compound & space group & theory & computed band gap E$_g$ in the α-NaFeO$_2$-type structure with the functional used [eV] \\
\hline
HgGeSb$_2$ & I$\bar{4}$2d, #122 & the relaxation of a second structure type (r2SCAN) & 0.00 \\